Simulation summary

With r2SCAN, we obtain for P_Si–P_Si in sinoite (disilicon dinitride oxide) (charge -2) (remark: such values missed their lab check) an initial-state N 1s binding-energy shift from the perfect crystal (one atom 3.7 Å from the defect's centre) of -1.60 eV, an initial-state N 1s binding-energy shift from the perfect crystal (one atom 4.1 Å from the defect's centre) of -0.38 eV, an initial-state N 1s binding-energy shift from the perfect crystal (one atom 4.5 Å from the defect's centre) of -1.22 eV and an initial-state Si 2p binding-energy shift from the perfect crystal (one atom 4.7 Å from the defect's centre) of -1.09 eV.